DFT results

transition-state theory on r²SCAN+rVV10 gives H2 adsorbed on amorphous Ta2O5 with 4.7 OH per nm², carrying the product of O-H* + Ru(tmm)(CO)3 → O-Ru(CO)3(tmm·H)* (1.27 nm² cell) (remark: not checked against measurements; one patch of a glass that a learned potential made; the slab has a lower form) an Arrhenius Ea for molecular desorption at 250 °C of 0.21 eV, a log10 of the pre-exponential factor for molecular desorption in s⁻¹ at 250 °C of 12.5, a lg(k_des/s⁻¹), molecular desorption, T = 150 °C of 10.1, a lg(k_des/s⁻¹), molecular desorption, T = 250 °C of 10.5, a lg(k_des/s⁻¹), molecular desorption, T = 350 °C of 10.9 and a lg(k_des/s⁻¹), molecular desorption, T = 450 °C of 11.1.